1. Si(100)-(2×1):H, one H per surface dimer atom, reaction Si-H* + HfI4 → Si-HfI3* + HI (ligand exchange on a hydrogen-ended surface), 1.18 nm² supercell: transition-state theory on r2SCAN+rVV10 (remark: not checked against measurements) log10 of the rate coefficient in s⁻¹ for crossing the barrier out of the adsorbed state at 300 °C -1.3, log10 of the rate coefficient in s⁻¹ for crossing the barrier out of the adsorbed state at 400 °C 0.9
2. Si(001)-(2×1) with all other surface sites capped by H, reaction Si2H6(g) → Si2H5* + H* (dissociative adsorption) at the two atoms of one dimer (bare Ge and bare Ge), 2.36 nm² supercell: transition-state theory on HSE06-D3(BJ)//r2SCAN+rVV10 (remark: r2SCAN+rVV10 missed its lab check on barriers) log10 of the rate coefficient in s⁻¹ for crossing the barrier out of the adsorbed state at 800 °C 10.1, log10 of the rate coefficient in s⁻¹ for crossing the barrier out of the adsorbed state at 1000 °C 10.4
3. α-cristobalite SiO2(101) with 4.9 single Si-OH groups per nm², reaction Hf-O-H* + HfCl4 → Hf-O-HfCl3* + HCl (next cycle's ligand exchange; following O-H* + HfCl4 → O-HfCl3* + HCl and then O-HfCl3* + H2O → O-HfCl2(OH)* + HCl and then O-HfCl2(OH)* + H2O → O-HfCl(OH)2* + HCl and then O-HfCl(OH)2* + H2O → O-Hf(OH)3* + HCl; the grafted Hf is bonded to one O and one OH of the surface), 1.63 nm² supercell: transition-state theory on rev-vdW-DF2//r2SCAN+rVV10 (remark: r2SCAN+rVV10 missed its lab check on barriers; a lower path may exist) log10 of the rate coefficient in s⁻¹ for crossing the barrier out of the adsorbed state at 100 °C -0.9, log10 of the rate coefficient in s⁻¹ for crossing the barrier out of the adsorbed state at 200 °C 2.1, log10 of the rate coefficient in s⁻¹ for crossing the barrier out of the adsorbed state at 300 °C 4.0, log10 of the rate coefficient in s⁻¹ for crossing the barrier out of the adsorbed state at 400 °C 5.4
4. amorphous InGaZnO4 with 6.9×10¹⁴ OH/cm², reaction O-H* + O-AlMeCl* → (O)2AlCl* + CH4 (later ligand exchange; following O-H* + AlMe2Cl → O-AlMeCl* + CH4; the grafted Al is bonded to one O and one OH of the surface), 1.16 nm² supercell: transition-state theory on rev-vdW-DF2//r2SCAN+rVV10 (remark: r2SCAN+rVV10 missed its lab check on barriers; one patch of a glass that a learned potential made) log10 of the rate constant in s⁻¹ at 100 °C -2.1, log10 of the rate constant in s⁻¹ at 200 °C 1.2, log10 of the rate constant in s⁻¹ at 300 °C 3.4, log10 of the rate constant in s⁻¹ at 400 °C 4.9